Simulation summary

Calculations on Sc5O2 (space group P-1) with HSE06 yield a near-Fermi-level density of states (DOS, window half-width ≈ 0.4 eV) of 0.666 states/eV per atom.
With OFR2, we obtain for neutral Pd on the La site (6-fold site) in LaPd4B (space group No. 191) (36-atom simulation cell) a near-Fermi-level density of states (DOS, window half-width ≈ 0.4 eV) of 0.381 states/eV per atom.
With LDA (VWN), we obtain for Nb3V3CoRh (space group No. 146) a near-Fermi-level density of states (DOS, window half-width ≈ 0.4 eV) of 1.101 states/eV per atom.
With mBEEF, we obtain for substitutional Ga on the In site (site 2 of 3) in La3In5 (space group No. 63) (Ga doping level: 5%) a near-Fermi-level density of states (DOS, window half-width ≈ 0.4 eV) of 0.718 states/eV per atom.
With HSE06, we obtain for a neutral native Sc interstitial in Y3ScO (space group No. 221) (35-atom simulation cell) a near-Fermi-level density of states (DOS, window half-width ≈ 0.4 eV) of 0.842 states/eV per atom.
With PBEsol, we obtain for substitutional Ni on the Co site in Co2Pd9Au (space group No. 123) (substituted fraction x = 1/8) a near-Fermi-level density of states (DOS, window half-width ≈ 0.4 eV) of 1.315 states/eV per atom, a spin polarisation in the vicinity of the Fermi level of -46.77 %, a net spin magnetic moment per cell of 26.11 Bohr magnetons and a largest local spin magnetic moment μ_spin of 2.133 Bohr magnetons.
Calculations on a neutral Ba vacancy (13-fold site) in Ba2S (space group P4/nmm) (24-atom cell) with HISS yield a near-Fermi-level density of states (DOS, window half-width ≈ 0.4 eV) of 0.689 states/eV per atom.
With HISS, we obtain for substitutional Al on the Ni site in NiSi (space group No. 59) (substituted fraction x = 1/16) a near-Fermi-level density of states (DOS, window half-width ≈ 0.4 eV) of 0.253 states/eV per atom.
Calculations on NiAs-type SnCu with WC yield a near-Fermi-level density of states (DOS, window half-width ≈ 0.4 eV) of 0.338 states/eV per atom.
With HSE06, we obtain for CoMg2In2 (space group No. 123) a near-Fermi-level density of states (DOS, window half-width ≈ 0.4 eV) of 0.369 states/eV per atom and a max. Γ phonon freq. (computed cell) of 386.0 cm-1.
With PBEsol, we obtain for Sc3Au3Zn2Sn (space group No. 38) a near-Fermi-level density of states (DOS, window half-width ≈ 0.4 eV) of 0.460 states/eV per atom.
Calculations on a sheet of NbMo2Se4Te2 with N12 (remark: doubtful: the cell's symmetry or starting geometry may have kept it from a lower structure) yield a near-Fermi-level density of states (DOS, window half-width ≈ 0.4 eV) of 0.489 states/eV per atom.
With r2SCAN-L, we obtain for Sc4MgZnGa2 (space group P4/mmm) a near-Fermi-level density of states (DOS, window half-width ≈ 0.4 eV) of 0.660 states/eV per atom.
Calculations on La2RhBi4 (space group No. 115) with rev-vdW-DF2 yield a near-Fermi-level density of states (DOS, window half-width ≈ 0.4 eV) of 0.737 states/eV per atom.
With r2SCAN, we obtain for substitutional Sn on the Si site (site 1 of 2) in Hf5Si4 (space group No. 92) (substituted fraction x = 1/16) a near-Fermi-level density of states (DOS, window half-width ≈ 0.4 eV) of 0.479 states/eV per atom.
Calculations on substitutional Cu on the Al site (3-fold site) in Mg3FeAl9Si5 (space group No. 189) (substituted fraction x = 1/18) with vdW-DF3-opt1 yield a near-Fermi-level density of states (DOS, window half-width ≈ 0.4 eV) of 0.235 states/eV per atom.
Calculations on Pt4Ag (space group C2/m) with r2SCAN yield a near-Fermi-level density of states (DOS, window half-width ≈ 0.4 eV) of 1.132 states/eV per atom, a shear modulus (VRH average) of 57.96 GPa, an isotropic Young's modulus in the Voigt–Reuss–Hill (VRH) scheme of 160.3 GPa, a Poisson's ratio (Voigt–Reuss–Hill average) of 0.383, a longitudinal wave velocity of the polycrystalline aggregate of 4.020 km s⁻¹ and a transverse elastic wave velocity in the polycrystal of 1.749 km s⁻¹.
Calculations on substitutional Co on the Cu site in LaCuO3 (space group No. 167) (substituted fraction x = 1/8) with HSE06 yield a near-Fermi-level density of states (DOS, window half-width ≈ 0.4 eV) of 0.000 states/eV per atom, a net spin magnetic moment per cell of 2 Bohr magnetons and a largest local spin magnetic moment μ_spin of 1.002 Bohr magnetons.
With MS-B86bl, we obtain for a neutral Ba vacancy defect (next to 6 Ag and 1 Ga) in Ba4Ag3Ga (space group No. 25) (32-atom simulation cell) a near-Fermi-level density of states (DOS, window half-width ≈ 0.4 eV) of 0.767 states/eV per atom.
Calculations on Sn substituting for Si (site 1 of 6) in PdNi2Si3 (space group P4mm) (1 in 24) with r2SCAN yield a near-Fermi-level density of states (DOS, window half-width ≈ 0.4 eV) of 0.291 states/eV per atom.
With r2SCAN, we obtain for a neutral Co vacancy defect (6-fold site) in Hf2Co3Si4 (space group No. 14) (36-atom simulation cell) a near-Fermi-level density of states (DOS, window half-width ≈ 0.4 eV) of 0.448 states/eV per atom.
With HSE12s, we obtain for a neutral Cu vacancy (4-fold site) in Ca3Cu3Zn8 (space group C2/m) (28-atom cell) a near-Fermi-level density of states (DOS, window half-width ≈ 0.4 eV) of 0.340 states/eV per atom.
Calculations on substitutional Mn on the Sc site (6-fold site) in Sc3Cu4Ge4 (space group No. 12) (substituted fraction x = 1/9) with HSE12s yield a near-Fermi-level density of states (DOS, window half-width ≈ 0.4 eV) of 0.199 states/eV per atom, a spin polarisation in the vicinity of the Fermi level of 6.33 %, a net spin magnetic moment per cell of 4.181 Bohr magnetons and a largest local spin magnetic moment μ_spin of 4.555 Bohr magnetons.
With SCAN+rVV10, we obtain for Ag3Cl5F (space group No. 44) a near-Fermi-level density of states (DOS, window half-width ≈ 0.4 eV) of 0.609 states/eV per atom.